Calculations on the (11-20) facet of Ti4GeC2Bi (space group P-6m2) (film 4.7 angstroms in thickness) with DFT (r2SCAN) yield a surface energy of 1.8 J/m2.